Task: estimate the r2SCAN result for YTiSi (P4/nmm, no. 129).
Answer: density of states within about 0.4 eV of the Fermi level 0.619 states/eV per atom, spin polarisation near the Fermi level -12.83 % and largest spin moment on one atom 0.672 μB

Q: What does PBE give for Ni at the Pd position in PdPb2 (I4/mcm, no. 140) (1 in 8)?
A: The density of states within about 0.4 eV of the Fermi level is 0.501 states/eV per atom.

Task: estimate the rev-vdW-DF2 result for W (Im-3m).
Answer: density of states within about 0.4 eV of the Fermi level 0.467 states/eV per atom

Q: What does r2SCAN give for Ag at the Mn position (next to 4 Fe and 4 Mn) in Mn3Fe3Co2 (P-4m2, no. 115) (1 in 12)?
A: The density of states within about 0.4 eV of the Fermi level is 0.690 states/eV per atom, the spin polarisation near the Fermi level is -13.79 %, the net spin moment of the cell is 81.02 μB and the largest spin moment on one atom is 3.278 μB.

Q: What does AM05 give for Cu substituting for Ru in RuNiAl4 (R-3m) (1 in 4)?
A: The density of states within about 0.4 eV of the Fermi level is 0.457 states/eV per atom.

Task: estimate the LDA result for TiMoWSnS8 (P-1).
Answer: density of states within about 0.4 eV of the Fermi level 0.465 states/eV per atom

Q: What does PBEsol give for a neutral Sb vacancy (site 3 of 4) in ordered Ba0.5Ca0.5Sb2 (Pm, no. 6) (24-atom cell)?
A: The density of states within about 0.4 eV of the Fermi level is 0.309 states/eV per atom.

Q: What does r2SCAN give for Ge substituting for Si (site 1 of 4) in TiPt3Si4 (Pm) (1 in 16)?
A: The density of states within about 0.4 eV of the Fermi level is 0.443 states/eV per atom.